First-principles data

Calculations on Cl₂(ads) on a-SiO₂, OH site density 4.1 /nm² (0.69 intact molecules per nm²) with rev-vdW-DF2//r2SCAN+rVV10 (remark: the same calculation in r2SCAN+rVV10 missed its lab check; one small patch, and a learned potential made the glass; the surface is metastable, as it has a lower form) yield an E_ad (negative values indicate attraction to the surface) of -0.42 eV.
Calculations on tricarbonyl(2,3-dimethylbutadiene)ruthenium adsorbed on β-Si3N4(0001) with 6.0 NH2 and 6.0 NH per nm² (coverage 0.67 per nm², intact) with HSE06-D3//r2SCAN+rVV10 (remark: not checked against measurements) yield an E_ad (negative values indicate attraction to the surface) of -0.65 eV.